8-formula-unit perovskite BaZrO3 cell containing 2 N in place of O and 1 vacant O site, most stable configuration found, fully relaxed, P1 symmetry, pseudocubic a ≤ b ≤ c; DFT-LDA (remark: the same calculation in PBEsol on the r2SCAN+rVV10 structure missed its lab check); optical dielectric constant along the a axis: 5.07; electronic dielectric constant ε_∞ along b: 5.30; c-axis electronic dielectric constant: 5.23
(Zn, W) co-doped anatase TiO2 (1 Zn_Ti + 1 W_Ti in 16 f.u.), lowest-energy config. found, stress = 0, s.g. Pmm2, ideal-anatase axes a ≤ b; PBEsol on r2SCAN+rVV10 geometries (remark: this method missed its lab check); optical dielectric constant along the a axis: 6.71; electronic dielectric constant ε_∞ along b: 6.64; c-axis electronic dielectric constant: 6.01
perovskite CaTiO3 with 2 In substituting for Ti and 1 O vacancy per 8 formula units, most stable configuration found, fully relaxed, P1 symmetry, pseudocubic a ≤ b ≤ c; PBEsol on r2SCAN+rVV10 geometries (remark: this method missed its lab check); optical dielectric constant along the a axis: 5.45; electronic dielectric constant ε_∞ along b: 5.25; c-axis electronic dielectric constant: 5.32
8-formula-unit perovskite SrZrO3 cell containing 2 N in place of O and 1 vacant O site, most stable configuration found, fully relaxed, P1 symmetry, pseudocubic a ≤ b ≤ c; PBEsol on r2SCAN+rVV10 geometries (remark: this method missed its lab check); optical dielectric constant along the a axis: 4.74; electronic dielectric constant ε_∞ along b: 4.92; c-axis electronic dielectric constant: 5.02
Ruddlesden-Popper Sr5Ti4O13 with 1 K_Sr + 1 Ta_Ti in a supercell of 2 formula units, lowest-energy arrangement found, stress-free, in C2, axes from the undistorted RP structure with a ≤ b; GGA-PBEsol (remark: the same calculation in PBEsol on the r2SCAN+rVV10 structure missed its lab check); optical dielectric constant along the a axis: 5.62; electronic dielectric constant ε_∞ along b: 5.62; c-axis electronic dielectric constant: 5.22
perovskite CaTiO3 with 4 Ca replaced by Bi and 4 Ti by Sc in a supercell of 8 formula units, Cc structure, single quasi-random supercell, no applied stress, pseudo-cubic axes a, b, c from shortest to longest; PBEsol on r2SCAN+rVV10 geometries (remark: this method missed its lab check); optical dielectric constant along the a axis: 5.87; electronic dielectric constant ε_∞ along b: 5.87; c-axis electronic dielectric constant: 5.87
TiO2 in the anatase structure with 1 Ti vacancy accompanying 4 Ti-site V per 16 formula units, most favorable arrangement found, C2 symmetry, no external stress, a ≤ b in the ideal anatase frame; GGA-PBEsol (remark: the same calculation in PBEsol on the r2SCAN+rVV10 structure missed its lab check); optical dielectric constant along the a axis: 6.84; electronic dielectric constant ε_∞ along b: 6.84; c-axis electronic dielectric constant: 6.27
anatase TiO2 with 1 La for Ti and 1 P for Ti in 16 formula units, lowest arrangement found, stress-free, space group P1, the ideal anatase cell's axes a ≤ b; PBEsol on r2SCAN+rVV10 geometries (remark: this method missed its lab check); optical dielectric constant along the a axis: 6.39; electronic dielectric constant ε_∞ along b: 5.88; c-axis electronic dielectric constant: 5.57
perovskite BaTiO3 with 1 Ba replaced by Na and 1 Ti by Nb in a supercell of 8 formula units, one stress-free SQS supercell, R3m symmetry, a_pc ≤ b_pc ≤ c_pc; PBEsol on r2SCAN+rVV10 geometries (remark: this method missed its lab check); optical dielectric constant along the a axis: 5.89; electronic dielectric constant ε_∞ along b: 5.89; c-axis electronic dielectric constant: 5.89
anatase cell of 16 TiO2 units in which lanthanum replaces 1 of the titanium atoms and chlorine replaces 1 of the oxygen atoms, most favorable arrangement found, P1 symmetry, no external stress, a ≤ b in the ideal anatase frame; GGA-PBEsol (remark: the same calculation in PBEsol on the r2SCAN+rVV10 structure missed its lab check); optical dielectric constant along the a axis: 6.06; electronic dielectric constant ε_∞ along b: 5.87; c-axis electronic dielectric constant: 5.56
a (001) superlattice of anatase TiO2 and GeO2, 5 and 1 cation planes in turn, stress-free, space group I-4m2, the ideal anatase cell's axes a ≤ b; DFT-LDA (remark: the same calculation in PBEsol on the r2SCAN+rVV10 structure missed its lab check); optical dielectric constant along the a axis: 6.35; electronic dielectric constant ε_∞ along b: 6.35; c-axis electronic dielectric constant: 5.94
rutile TiO2 with 1 Ti replaced by Pb and 2 O by F in a supercell of 16 formula units, space group C2, lowest-energy configuration sampled, fully relaxed at zero pressure, a ≤ b in the parent rutile frame; PBEsol on r2SCAN+rVV10 geometries (remark: this method missed its lab check; the rutile cell can't hold a distortion that may lower it); optical dielectric constant along the a axis: 7.08; electronic dielectric constant ε_∞ along b: 7.08; c-axis electronic dielectric constant: 8.34
(001) superlattice composed of the perovskites SrTiO3 and LaScO3, 1 then 1 cation planes, unstressed, s.g. Pc, a ≤ b in pseudocubic axes; PBEsol on r2SCAN+rVV10 geometries (remark: this method missed its lab check); optical dielectric constant along the a axis: 5.37; electronic dielectric constant ε_∞ along b: 5.37; c-axis electronic dielectric constant: 5.38
(Nd, Ta) co-doped anatase TiO2 (1 Nd_Ti + 1 Ta_Ti in 16 f.u.), most favorable arrangement found, cell and ions relaxed, space group Pm, axes referred to ideal anatase, a ≤ b; DFT-LDA (remark: the same calculation in PBEsol on the r2SCAN+rVV10 structure missed its lab check); optical dielectric constant along the a axis: 6.40; electronic dielectric constant ε_∞ along b: 6.45; c-axis electronic dielectric constant: 5.81
perovskite BaTiO3 with 1 Ti replaced by Mg and 2 Ba by La in a supercell of 8 formula units, most stable configuration found, fully relaxed, monoclinic Cm, pseudocubic a ≤ b ≤ c; PBEsol on r2SCAN+rVV10 geometries (remark: this method missed its lab check); optical dielectric constant along the a axis: 6.02; electronic dielectric constant ε_∞ along b: 5.81; c-axis electronic dielectric constant: 5.81
perovskite GdScO3, (110) film at +2% biaxial strain, space group Pnma, pseudocubic axes a ≤ b; GGA-PBEsol (remark: the same calculation in PBEsol on the r2SCAN+rVV10 structure missed its lab check); optical dielectric constant along the a axis: 4.91; electronic dielectric constant ε_∞ along b: 4.91; c-axis electronic dielectric constant: 4.66
rutile TiO2 with 1 Ti replaced by P and 1 O by N in a supercell of 16 formula units, space group Cm, lowest-energy configuration sampled, fully relaxed at zero pressure, a ≤ b in the parent rutile frame; GGA-PBEsol (remark: the same calculation in PBEsol on the r2SCAN+rVV10 structure missed its lab check; the rutile cell is partly reconstructed; the rutile cell can't hold a distortion that may lower it); optical dielectric constant along the a axis: 6.53; electronic dielectric constant ε_∞ along b: 6.48; c-axis electronic dielectric constant: 7.84
periodic anatase TiO2/SnO2 (001) heterostructure, alternating 5 and 1 cation layers, stress-free, space group I-4m2, axes of the ideal anatase cell with a ≤ b; GGA-PBEsol (remark: the same calculation in PBEsol on the r2SCAN+rVV10 structure missed its lab check); optical dielectric constant along the a axis: 6.35; electronic dielectric constant ε_∞ along b: 6.35; c-axis electronic dielectric constant: 5.82
Ruddlesden-Popper Ba4Ti3O10, stress-free, space group Fmm2, the ideal Ruddlesden-Popper cell's axes a ≤ b; GGA-PBEsol (remark: the same calculation in PBEsol on the r2SCAN+rVV10 structure missed its lab check); optical dielectric constant along the a axis: 5.64; electronic dielectric constant ε_∞ along b: 5.64; c-axis electronic dielectric constant: 5.65
Zr-site-substituted BaZrO3 in the perovskite structure (6 Sn per 8 f.u.), one stress-free SQS supercell, P4/mmm symmetry, a_pc ≤ b_pc ≤ c_pc; PBEsol on r2SCAN+rVV10 geometries (remark: this method missed its lab check); optical dielectric constant along the a axis: 4.78; electronic dielectric constant ε_∞ along b: 4.78; c-axis electronic dielectric constant: 4.75
perovskite SrZrO3:(Bi,K) with 1 Bi and 1 K on the Sr sublattice, 8 formula units, configuration: lowest-energy found, stress: none, space group: Pm, axes: pseudocubic (a ≤ b ≤ c); DFT-LDA (remark: the same calculation in PBEsol on the r2SCAN+rVV10 structure missed its lab check; functionals give different space groups); optical dielectric constant along the a axis: 4.87; electronic dielectric constant ε_∞ along b: 4.88; c-axis electronic dielectric constant: 4.88
oxygen-deficient Sc-doped rutile TiO2 (2 Ti-site Sc and 1 O vacancy in 24 f.u.), space group P1, lowest-energy configuration sampled, fully relaxed at zero pressure, a ≤ b in the parent rutile frame; PBEsol on r2SCAN+rVV10 geometries (remark: this method missed its lab check); optical dielectric constant along the a axis: 6.70; electronic dielectric constant ε_∞ along b: 6.70; c-axis electronic dielectric constant: 7.93